Compound	Case	Functional	Remark	Result
Se vacancy with added O close to the interface between amorphous Al2O3 and the underlying monolayer WSe2	distance to interface 1 = 1.6 Å, in 1L-WSe2	r2SCAN+rVV10	one site in one model; a metastable level in HSE06; includes a wider rearrangement of the stack; an unsure charge correction; the same calculation in HSE06 missed its lab check	thermodynamic charge transition level ε(-1/-2) relative to the valence band maximum of monolayer WSe2 1.08 eV
Se vacancy with added F near the interface of h-BN on monolayer WSe2	distance to interface 1 = 1.6 Å, in 1L-WSe2	HISS	one site in one model; includes a wider rearrangement of the stack; the same calculation in HSE06 missed its lab check	thermodynamic charge transition level ε(+1/0) relative to the valence band maximum of monolayer WSe2 0.71 eV; thermodynamic charge transition level ε(0/-1) relative to the valence band maximum of monolayer WSe2 1.77 eV
near-interfacial H_i defect in the a-HfO2/single-layer WSe2 heterostructure	site 0.4 Å deep in the WSe2 monolayer from interface 2, bound to 1 O (charge +1) or to 1 Hf (charge -1)	HSE06+D3(BJ)	one site in one model; a metastable level; this method missed its lab check	thermodynamic charge transition level ε(0/-1) relative to the valence band maximum of monolayer WSe2 0.74 eV; ε(0/-1) below the CBM of monolayer WSe2 1.01 eV; 0/-1 CTL referenced to the VBM of amorphous HfO2 3.02 eV; CTL (0/-1) depth below the a-HfO2 CBM 2.53 eV